First-principles data

VSi2 in P6222, Si vacancy by r2SCAN + transition-state theory with r2SCAN vibrations (remark: this method missed its lab check on diffusion in compounds) → log10 of the defect diffusion coefficient along the c axis in cm²/s at 300 °C -9.4
Au vacancy on Al-terminated P21/m AuAl(001), ideal cut, lowest-energy termination, cell with β = 92° by RPBE + transition-state theory with r2SCAN vibrations (remark: the same calculation in r2SCAN missed its lab check on pure metals' adatoms; its lowest form is Au vacancy plus Al on Au's site plus Au on Al's site; a lower path may exist; may depend on the cell's size; this ideal face wouldn't be stable in equilibrium) → log10[D_d (cm²/s)] along [010] at T = 300 °C -11.2
RhSi (rhodium monosilicide) in Pnma, Si vacancy (V_Si) by PBEsol + transition-state theory with r2SCAN vibrations (remark: the same calculation in r2SCAN missed its lab check on diffusion in compounds) → lg D of the migrating defect in the [010] direction (b axis), D in cm² s⁻¹, 300 °C -10.4
the Zr vacancy on Si-terminated C49 ZrSi2(130), ideal cut, lowest-energy termination by PBEsol + transition-state theory with r2SCAN vibrations (remark: the same calculation in r2SCAN missed its lab check on pure metals' adatoms; its lowest form is Si vacancy plus Zr vacancy plus Si adatom; a lower path may exist; a lower form of the defect may exist; this ideal face wouldn't be stable in equilibrium) → log10[D_d (cm²/s)] along [001] at T = 300 °C -24.1, log10 surface mass diffusivity δD [cm³/s], stoichiometric crystal, [001] direction, 100 °C -50.3, log10 surface mass diffusivity δD [cm³/s], stoichiometric crystal, [001] direction, 300 °C -36.0, log10 surface mass diffusivity δD [cm³/s], stoichiometric crystal, [001] direction, 400 °C -32.1
TiSi₂ (titanium disilicide) in Cmcm, Si self-interstitial (Siᵢ) by RPBE + transition-state theory with r2SCAN vibrations (remark: the same calculation in r2SCAN missed its lab check on diffusion in compounds) → log10(D_defect,a / cm² s⁻¹) at 300 °C -8.2
Al-Mo compound Al₅Mo in R3̄c, aluminum–molybdenum divacancy by PBEsol + transition-state theory with r2SCAN vibrations (remark: the same calculation in r2SCAN missed its lab check on diffusion in compounds; a lower path may exist) → log10 of the defect diffusivity in the basal plane in cm²/s at 300 °C -31.6
isolated Al adatom on tetragonal D0_22 Al₃Hf(001) with Al termination, top atoms shifted to the lowest form found in the cut's own cell by PBEsol + transition-state theory with r2SCAN vibrations (remark: the same calculation in r2SCAN missed its lab check on pure metals' adatoms) → log10 of the single-defect diffusivity in cm² s⁻¹ at 300 °C -10.0, log10 of the surface mass-transport diffusivity δD (cm³/s) at 100 °C, stoichiometric crystal -26.6, log10 of the surface mass-transport diffusivity δD (cm³/s) at 300 °C, stoichiometric crystal -20.8, log10 of the surface mass-transport diffusivity δD (cm³/s) at 400 °C, stoichiometric crystal -19.3
the Sc adatom on Al/Sc-terminated L12 Al3Sc(111), ideal cut by PBEsol + transition-state theory with r2SCAN vibrations (remark: the same calculation in r2SCAN missed its lab check on pure metals' adatoms) → log10 of the single-defect diffusivity in cm² s⁻¹ at 300 °C -5.1, log10 of the surface mass-transport diffusivity δD (cm³/s) at 100 °C, stoichiometric crystal -37.5, log10 of the surface mass-transport diffusivity δD (cm³/s) at 300 °C, stoichiometric crystal -27.6, log10 of the surface mass-transport diffusivity δD (cm³/s) at 400 °C, stoichiometric crystal -24.9
surface monovacancy on fcc Ir(331), ideal cut by PBEsol + transition-state theory with r2SCAN vibrations (remark: the same calculation in r2SCAN missed its lab check on pure metals' adatoms) → log10[D_d (cm²/s)] along [1̄10] at T = 300 °C -20.0, log10 of the surface diffusion coefficient for mass transport times layer thickness, δD_s in cm³/s, along [1̄10] at 100 °C -48.5, log10 of the surface diffusion coefficient for mass transport times layer thickness, δD_s in cm³/s, along [1̄10] at 300 °C -34.9, log10 of the surface diffusion coefficient for mass transport times layer thickness, δD_s in cm³/s, along [1̄10] at 400 °C -31.1
Al adatom on the Al/Ni-terminated (110) surface of CsCl-type NiAl, ideal cut by PBEsol + transition-state theory with r2SCAN vibrations (remark: the same calculation in r2SCAN missed its lab check on pure metals' adatoms) → log10[D_d (cm²/s)] along [001] at T = 300 °C -5.2, log10 surface mass diffusivity δD [cm³/s], stoichiometric crystal, [001] direction, 100 °C -30.0, log10 surface mass diffusivity δD [cm³/s], stoichiometric crystal, [001] direction, 300 °C -22.6, log10 surface mass diffusivity δD [cm³/s], stoichiometric crystal, [001] direction, 400 °C -20.6
atomic aluminum adsorbed on the Al-terminated (111̄) surface of CuAl in the C2/m structure, top atoms shifted to the lowest form found in the cut's own cell, cell with β = 125° by PBEsol + transition-state theory with r2SCAN vibrations (remark: the same calculation in r2SCAN missed its lab check on pure metals' adatoms; its lowest form is Al vacancy plus 2 × Al adatom; a lower form of the defect may exist; this form of the face wouldn't be stable in equilibrium; the path runs obliquely to this direction) → log10 D of the defect itself, not weighted by its concentration, in cm²/s at 300 °C across [11̄0] -7.4
Al surface vacancy on CsCl-structured RhAl(210) with Al termination, ideal cut, lowest-energy termination by r2SCAN + transition-state theory with r2SCAN vibrations (remark: this method missed its lab check on pure metals' adatoms) → log10 D of the defect itself, not weighted by its concentration, in cm²/s at 300 °C across [001] -20.6, log10(δD_s / cm³ s⁻¹) at 100 °C across [001], stoichiometric crystal -44.7, log10(δD_s / cm³ s⁻¹) at 300 °C across [001], stoichiometric crystal -32.0, log10(δD_s / cm³ s⁻¹) at 400 °C across [001], stoichiometric crystal -28.4
Mo₅Si₃ (pentamolybdenum trisilicide) in I4/mcm, molybdenum–silicon divacancy by r2SCAN + transition-state theory with r2SCAN vibrations (remark: this method missed its lab check on diffusion in compounds; a lower path may exist) → log10 of the defect diffusion coefficient along the c axis in cm²/s at 300 °C -18.9
Si-site vacancy at the Y-terminated surface of the CrB-type YSi(010) slab, ideal cut, lowest-energy termination by RPBE + transition-state theory with r2SCAN vibrations (remark: the same calculation in r2SCAN missed its lab check on pure metals' adatoms; uses lower magnetic states in which it wasn't relaxed; this ideal face wouldn't be stable in equilibrium) → log10[D_d (cm²/s)] along [001] at T = 300 °C -23.1, log10 surface mass diffusivity δD [cm³/s], stoichiometric crystal, [001] direction, 100 °C -63.2, log10 surface mass diffusivity δD [cm³/s], stoichiometric crystal, [001] direction, 300 °C -44.0, log10 surface mass diffusivity δD [cm³/s], stoichiometric crystal, [001] direction, 400 °C -38.7
Sc adatom on the Sc/Si-terminated (001) surface of CrB-type ScSi, ideal cut by PBEsol + transition-state theory with r2SCAN vibrations (remark: the same calculation in r2SCAN missed its lab check on pure metals' adatoms; uses lower magnetic states in which it wasn't relaxed) → log10 D of the defect itself, not weighted by its concentration, in cm²/s at 300 °C across [100] -18.0, log10(δD_s / cm³ s⁻¹) at 100 °C across [100], stoichiometric crystal -54.1, log10(δD_s / cm³ s⁻¹) at 300 °C across [100], stoichiometric crystal -38.3, log10(δD_s / cm³ s⁻¹) at 400 °C across [100], stoichiometric crystal -33.9
Sc-Al compound ScAl in Pm3̄m, complex of one Al atom on an Sc site and one Sc vacancy by r2SCAN + transition-state theory with r2SCAN vibrations (remark: this method missed its lab check on diffusion in compounds) → base-10 logarithm of the defect diffusivity in cm²/s at 300 °C -15.7
Ni-Al compound Ni₅Al₃ in Cmmm, complex of one Al atom on an Ni site and one Ni vacancy, with the a axis shorter than b by r2SCAN + transition-state theory with r2SCAN vibrations (remark: this method missed its lab check on diffusion in compounds; a lower path may exist) → log10(D_defect,a / cm² s⁻¹) at 300 °C -22.2
Zr-Al compound ZrAl in Cmcm, complex of one Zr atom on an Al site and one Al vacancy by PBEsol + transition-state theory with r2SCAN vibrations (remark: the same calculation in r2SCAN missed its lab check on diffusion in compounds) → log10 of the defect diffusion coefficient along the c axis in cm²/s at 300 °C -11.1
Al-Re compound Al₆Re in Cmcm, Al vacancy (V_Al) by r2SCAN + transition-state theory with r2SCAN vibrations (remark: this method missed its lab check on diffusion in compounds) → lg D of the migrating defect in the [010] direction (b axis), D in cm² s⁻¹, 300 °C -7.9
Ta-site vacancy at the Si-terminated surface of the CuAl₂-type Ta₂Si(211) slab, ideal cut by PBEsol + transition-state theory with r2SCAN vibrations (remark: the same calculation in r2SCAN missed its lab check on pure metals' adatoms; another, rearranged cut of this plane is lower; this ideal face wouldn't be stable in equilibrium) → log10[D_d (cm²/s)] along [1̄11] at T = 300 °C -15.7, log10 surface mass diffusivity δD [cm³/s], stoichiometric crystal, [1̄11] direction, 100 °C -35.9, log10 surface mass diffusivity δD [cm³/s], stoichiometric crystal, [1̄11] direction, 300 °C -27.0, log10 surface mass diffusivity δD [cm³/s], stoichiometric crystal, [1̄11] direction, 400 °C -24.5
Si-site vacancy at the Ni/Si-terminated surface of the MnP-type NiSi(010) slab, ideal cut by RPBE + transition-state theory with r2SCAN vibrations (remark: the same calculation in r2SCAN missed its lab check on pure metals' adatoms; its lowest form is 2 × Si vacancy plus Si on Ni's site plus Ni adatom; a lower form of the defect may exist; this ideal face wouldn't be stable in equilibrium) → log10[D_d (cm²/s)] along [100] at T = 300 °C -8.0, log10 surface mass diffusivity δD [cm³/s], stoichiometric crystal, [100] direction, 100 °C -27.5, log10 surface mass diffusivity δD [cm³/s], stoichiometric crystal, [100] direction, 300 °C -21.3, log10 surface mass diffusivity δD [cm³/s], stoichiometric crystal, [100] direction, 400 °C -19.5
surface V_Lu on LuSi(001) (CrB prototype, Lu/Si termination), ideal cut by PBEsol + transition-state theory with r2SCAN vibrations (remark: the same calculation in r2SCAN missed its lab check on pure metals' adatoms; this ideal face wouldn't be stable in equilibrium) → log10[D_d (cm²/s)] along [100] at T = 300 °C -16.7, log10 surface mass diffusivity δD [cm³/s], stoichiometric crystal, [100] direction, 100 °C -46.8, log10 surface mass diffusivity δD [cm³/s], stoichiometric crystal, [100] direction, 300 °C -33.9, log10 surface mass diffusivity δD [cm³/s], stoichiometric crystal, [100] direction, 400 °C -30.3
Al2Ti in Cmmm, Ti on Al's site paired with one Al vacancy, with the a axis shorter than b by RPBE + transition-state theory with r2SCAN vibrations (remark: the same calculation in r2SCAN missed its lab check on diffusion in compounds; uses lower magnetic states in which it wasn't relaxed) → log10 of the defect diffusion coefficient along the c axis in cm²/s at 300 °C -13.3
Hf-Al compound HfAl in Cmcm, Hf self-interstitial (Hfᵢ) by PBEsol + transition-state theory with r2SCAN vibrations (remark: the same calculation in r2SCAN missed its lab check on diffusion in compounds; its lowest form is Hf on Al's site plus Al interstitial; a lower path may exist) → lg D of the migrating defect in the [010] direction (b axis), D in cm² s⁻¹, 300 °C -16.3